SnGe3Se2Te2 [Pm, No. 6], -2% isotropic strain within the (001) plane by rev-vdW-DF2 -> energy relative to the unstrained structure 7.549 meV atom⁻¹, mean in-plane stress σ∥ (positive = tensile) -2.279 GPa